When the (C_Al + Ga_Al) complex in alpha-Al₂O₃ in R3̄c, rhombohedral (charge +1, C1 symmetry, local vibrational mode: the highest of 3) is calculated with HSE06 at r2SCAN's lattice (remark: its lab check passed, but had no case like this), the harm. freq. is 1450 cm^-1.

When the reaction Co(acac)2* → Co(acac)* + acac* on Al/Co-terminated CoAl(110) precovered with 5.0 CH3 per nm² (1.6 nm² cell, acac: acetylacetonate) is calculated with RPBE//rev-vdW-DF2 (remark: may include the slab's own magnetism; the layer rearranges into a higher form than its reference, and a lower one may exist; getting through the layer probably has a higher barrier; only an estimate, as no saddle converged; the reactant is unbound in this method, so this means little), the E_TS − E_IS, with the adsorbed reactant as initial state is 1.33 eV.

We ran RPBE on rescaled r2SCAN geometries on a freestanding [110]-oriented nanowire, 0.43 nm in diameter, of cubic W in Im3̄m, cubic (4-atom repeat unit, axial transport at 300 K) (remark: not checked against measurements) and found that its Sharvin conductance is 3.00 G₀, its G_ballistic/A is 1.61 ×10¹⁵ S/m², its Sharvin conductance per unit area relative to the bulk value is 1.96 and its conductivity relative to bulk at the same constant relaxation time is 1.36.

We ran r2SCAN + Boltzmann transport with a constant relaxation time on hexagonal intermetallic LaPt₅ in P6/mmm, hexagonal (r²SCAN geometry) (remark: this method missed its lab check on Hall coefficients for a constant mean free path; so anisotropic that a polycrystal's value can lie far from the mean) and found that its ordinary R_H at 295 K (H ∥ a, low-field limit, negative if electron-like) is 0.453 ×10⁻¹⁰ m³/C, its normal Hall coefficient at 295 K in a weak magnetic field parallel to c (negative for n-type conduction) is 3.11 ×10⁻¹⁰ m³/C and its ordinary R_H at 295 K (low-field limit, directional average, negative if electron-like) is 1.34 ×10⁻¹⁰ m³/C.

When CoCp(CO)2 adsorbed on bare Ge(100), with buckled dimers (p(2×2)) (molecular adsorbate, areal density 0.78 nm⁻²) is calculated with r2SCAN+rVV10, the distortion energy of the surface on adsorption is 0.24 eV, the adsorbate distortion energy is 0.21 eV, the interaction energy between the deformed adsorbate and the deformed surface is -1.76 eV and the nonlocal dispersion contribution to the adsorption energy is -0.54 eV.

When CH₂CHCC on Mo(111) is calculated with optB88-vdW//rev-vdW-DF2 (remark: the same calculation in rev-vdW-DF2 missed its lab check), the energy of formation from CH₄(g) and H₂(g) is 3.09 eV.

We ran RPBE//rev-vdW-DF2 on the reaction HCl* → Cl* + H* on Si-terminated tetragonal MoSi2(112) precovered with 9.7 F per nm² (1.24 nm² cell) (remark: not checked against measurements; the surface itself rearranges; the layer rearranges into a higher form than its reference, and a lower one may exist; may include a further rebuilding of the surface) and found that its Δ_rE for separately adsorbed species is -0.42 eV.

We ran r2SCAN+rVV10 on Sn-alloyed SrTiO₃ perovskite with 1 Sn on the Ti sublattice per 8 formula units (vanishing stress tensor) (remark: not checked against measurements) and found that its total energy minus the combined energy of 0.875 SrTiO₃ and 0.125 SrSnO₃, each in the perovskite structure is 20.2 meV per formula unit.

We ran transition-state theory on PBE0-D3(BJ) with Lindemann falloff on the gas-phase reaction Al(CH3)ClI → AlI + CH3Cl (remark: the same calculation in ωB97M-V missed its lab check on main-group rates) and found that its common logarithm of the gas-phase rate coefficient in s⁻¹ at 300 °C, N₂ pressure 100 Pa is -24.3.

We ran ωB97M-V/SMD//B3LYP-D4 on the first transition state in SiCN etching by aqueous HF with H₃O⁺, modeled as Si-N bond breaking in the Si(NH₂)₃-N(CH₃)SiH₃ cluster (3 further explicit waters, etchant at 1 mol/L, its parts already together, associative path; at this point: Si-F forms) and found that its Wiberg bond index of the Si–N bond to the leaving group is 0.79, its IAO net charge q(Si) of the central atom is 1.76 e, its leaving-nitrogen IAO charge is -1.03 e and its Si-F Wiberg bond order (forming bond) is 0.16.

When the etch step (*Si)2(*SiF)Si• + HBr(g) → (*Si)2(*SiF)SiBr + H(g) (the dangling bond taking Br from HBr) on Si(100) 2×1 with both atoms of every dimer bearing one F (cell area 1.18 nm²) is calculated with transition-state theory on HSE06-D3(BJ)//r2SCAN+rVV10 with a CCSD(T) cluster correction (remark: this method missed its lab check on barriers; semilocal DFT tends to lower or remove radicals' barriers), the log10 of the rate per vacant site in s⁻¹ for barrier crossing from the gas phase, 1 Torr and 25 °C is -3.9, the log10 of the rate per vacant site in s⁻¹ for barrier crossing from the gas phase, 1 Torr and 250 °C is -0.5, the log10 of the rate per vacant site in s⁻¹ for barrier crossing from the gas phase, 1 Torr and 600 °C is 1.6, the log10 of the first-order rate constant in s⁻¹ for reaction of the adsorbed reactant at 25 °C is 1.3, the log10 of the first-order rate constant in s⁻¹ for reaction of the adsorbed reactant at 250 °C is 6.5 and the log10 of the first-order rate constant in s⁻¹ for reaction of the adsorbed reactant at 600 °C is 9.3.

We ran PBEsol ΔSCF on r2SCAN+rVV10 geometries on a surface Ti atom (bonded to 8 Si, and to C and Co of the adsorbate; level with the adsorbate-free surface's top heavy atom) beside reacted CoCp(CO)2 (split into C5H5Co (on Si and Ti), CO (on Ti) and CO (on Si and Ti)) on bare (001) surface of C54-TiSi₂ (coverage 0.64 × 10¹⁴ cm⁻²) (remark: its lab check passed, but had no case like this; the thin slab distorts; the surface is metastable, as it has a lower form; its calibration, in a metal, may not carry over; other products may be lower) and found that its Ti 2p3/2 binding energy (referenced to the Fermi level, calibrated to one measured line) is 453.64 eV.

When CH₃CH(C)NCHCNCCH₂ on Ni(111) is calculated with rev-vdW-DF2, the shortest C–Ni bond length between adsorbate and surface is 1.83 angstrom, the shortest N–Ni bond length between adsorbate and surface is 1.92 angstrom, the longest carbon-carbon bond length in the adsorbate is 1.53 angstrom and the r_max(C–N), adsorbate-internal bonds is 1.49 angstrom.

When the NH₃* + F* -> NH₂* + HF* step on the Si-terminated NbSi₂(101̄2) slab is calculated with rev-vdW-DF2 (remark: not checked against measurements), the Δ_rE for separately adsorbed species is 0.67 eV.

We ran PBE0-D3(BJ)//ωB97X-D3(BJ) on the gas-phase dissociative ionization e⁻ + TiCl4(OMe2) → TiCl4⁺ + Me2O + 2 e⁻ (remark: not checked against measurements) and found that its minimum energy thermochemically required for the reaction at 0 K is 11.51 eV.

When gaseous CMe4 (name: neopentane) is calculated with r2SCAN-D4//ωB97X-D3(BJ), the IE_ad is 9.60 eV.

When the band of the Hf-O stretch of OH bonded to Hf (one mode per cell) at the reacting site after the step Hf-O-H* + SiH3(NiPr2) → Hf-O-SiH3* + HNiPr2 (earlier: HfCl4 binds at O-H and loses Cl as HCl, then H2O replaces the grafted group's Cl with OH, releasing HCl (three times)) on alpha-cristobalite SiO₂ (101) surface carrying 4.9 × 10¹⁴ single silanols/cm² (simulation cell of 1.6 nm²) is calculated with r2SCAN+rVV10 (remark: such values missed their lab check in r2SCAN+rVV10; the product may have lower forms; less sure, as it couples to atoms that were held), the harm. freq. is 555 cm^-1 and the harmonic frequency with H replaced by D is 536 cm^-1.

We ran rev-vdW-DF2 on Ru(CH3C(CH2)CHC(CH2)CH2)(EtCp) adsorbed on Ru(10-15) and found that its total net Bader charge summed over the adsorbate atoms is -0.71 e, its work function shift on adsorption at 1 adsorbate per 1.69 nm² is -0.77 eV and its top harmonic vibrational frequency of the adsorbed species is 3136 cm^-1.

We ran transition-state theory on HSE06-D3(BJ)//r2SCAN+rVV10 on the reaction SiH2Cl2(g) → SiHCl2* + H* (dissociative adsorption) at the two atoms of one dimer (bare Si and bare Si) on clean Ge(001)-2×1 whose outermost atomic layer is Si (surface supercell of 2.56 nm²) (remark: r2SCAN+rVV10 missed its lab check on barriers) and found that its log₁₀ of the rate of crossing the barrier from the gas, per free site, in s⁻¹, at p = 1 Torr and T = 300 °C is 4.0, its log₁₀ of the rate of crossing the barrier from the gas, per free site, in s⁻¹, at p = 1 Torr and T = 400 °C is 3.6, its log₁₀ of the rate of crossing the barrier from the gas, per free site, in s⁻¹, at p = 1 Torr and T = 500 °C is 3.3, its log₁₀ of the first-order rate constant for reaction from the adsorbed state, in s⁻¹, at 300 °C is 10.1, its log₁₀ of the first-order rate constant for reaction from the adsorbed state, in s⁻¹, at 400 °C is 10.4 and its log₁₀ of the first-order rate constant for reaction from the adsorbed state, in s⁻¹, at 500 °C is 10.7.

We ran r2SCAN+rVV10 on rescaled r2SCAN geometries on Heᵢ diffusion in orthorhombic NiSi (nickel silicide) in Pnma, orthorhombic (the diffusing helium pushes a host silicon atom off its site and takes its place along the way) (remark: not checked against measurements) and found that its classical energy barrier to three-dimensional migration (no ZPE) is 1.11 eV and its energy barrier to diffusion in 3D with zero-point vibrational energy from r2SCAN is 1.05 eV.

When CH₃CNHC on Rh(111) is calculated with optB88-vdW//rev-vdW-DF2 (remark: the same calculation in rev-vdW-DF2 missed its lab check), the ΔE_f (vs. CH₄(g), NH₃(g), H₂(g)) is 3.18 eV.

When the gas-phase silylation SiH(N(CH3)2)3 + SiH4 → CH3N(CH3)Si(N(CH3)2)(SiH3)N(CH3)CH3 + H2 is calculated with ωB97X-D3(BJ), the entropy of activation at 298 K with respect to the free reactants (singlet channel, 1 bar standard state) is -158.4 J/(mol K) and the zero-point energy of the singlet transition state relative to the separated reactants is 3.3 kJ/mol.

When Gd-substituted polar orthorhombic ZrO₂ with Gd on 6.25% of cation sites and 1.56% of the O sites vacant to compensate it (stress-free cell, one SQS of composition Zr₃₀Gd₂O₆₃, uniform +P to -P reversal, polar ↔ spacer layers) is calculated with DFT (PBEsol) (remark: the same calculation in r2SCAN+rVV10 missed its lab check; real films switch at far lower fields), the E_c (intrinsic, max. path slope, forward) is 4.9 MV/cm and the intrinsic coercive field from the maximum slope of the switching path, backward is 4.9 MV/cm.

When the second intermediate in the aqueous oxidation of the Ge-Si bond of Ge(SiH3)2F-SiH3 (a cluster model of SiGe) by HO2⁻ (3 further explicit waters, etchant at 1 mol/L, multistep oxidation; at this point: with the bond broken and nothing in its place) is calculated with ωB97M-V/SMD//B3LYP-D4, the IAO net charge q(Ge) of the central atom is -0.02 e and the leaving-silicon IAO charge is 1.01 e.